Cu$_{3}$ZnAl$_{2}$ (Imma, no. 74), (001)-oriented surface, 12.5 Å thick by r2SCAN → E$_{vac}$ − E$_{F}$ 4.74 eV
Nb$_{3}$SiN (Cmcm, no. 63), (110)-oriented surface, 9.4 Å thick by PBEsol → E$_{vac}$ − E$_{F}$ 3.81 eV
GdNi$_{4}$As$_{2}$ (P4$_{2}$/mnm, no. 136), (100)-oriented surface, 7.2 Å thick by BEEF-vdW → E$_{vac}$ − E$_{F}$ 4.80 eV
Ge2SbTe4 (C2/m), (110) surface, 7.8 Å film by r2SCAN → E$_{vac}$ − E$_{F}$ 4.87 eV
Mg$_{2}$Y$_{3}$Sc (P4/mmm, no. 123), (101)-oriented surface, 7.0 Å thick by PBEsol (remark: doubtful: the cells may differ in a second way, such as a distortion that only some of them made, so their differences needn't come from the stated change) → E$_{vac}$ − E$_{F}$ 3.23 eV
RuRhAlSi (F$\bar{4}$3m, no. 216), (110)-oriented surface, 8.3 Å thick by HSE12s → E$_{vac}$ − E$_{F}$ 4.87 eV
TiCo$_{2}$P$_{2}$ (P$\bar{3}$m1, no. 164), (11$\bar{2}$0)-oriented surface, 5.4 Å thick by PBEsol → E$_{vac}$ − E$_{F}$ 4.59 eV
Ni2Se3 (R-3c), (0001) surface, 5.2 Å film by LDA → E$_{vac}$ − E$_{F}$ 5.46 eV
In$_{3}$Sn (Pm$\bar{3}$m, no. 221), (111)-oriented surface, 5.4 Å thick by HSE06 (remark: doubtful) → E$_{vac}$ − E$_{F}$ 4.06 eV
IrPt (I4$_{1}$/amd, no. 141), (001)-oriented surface, 3.9 Å thick by optPBE-vdW → E$_{vac}$ − E$_{F}$ 5.95 eV
ThIrBi, (110) film, about 7 Å thick, with La for the outermost Th by r2SCAN → E$_{vac}$ − E$_{F}$ 3.33 eV
SnZn$_{2}$Sb$_{2}$ (I4cm, no. 108), (100)-oriented surface, 12.5 Å thick by HSE06 → E$_{vac}$ − E$_{F}$ 5.12 eV
Ru$_{2}$AlSi (P4/mmm, no. 123), (110)-oriented surface, 6.2 Å thick by LDA → E$_{vac}$ − E$_{F}$ 5.13 eV
Pd$_{2}$Te$_{3}$ (R$\bar{3}$m, no. 166), (11$\bar{2}$0)-oriented surface, 6.0 Å thick by HSE06 → E$_{vac}$ − E$_{F}$ 4.90 eV
Mo2AlC (R3m), (11-20) surface, 7.5 Å film by LDA → E$_{vac}$ − E$_{F}$ 4.37 eV
Y$_{4}$RuPt$_{3}$ (P4/mmm, no. 123), (110)-oriented surface, 12.1 Å thick by PBEsol → E$_{vac}$ − E$_{F}$ 3.46 eV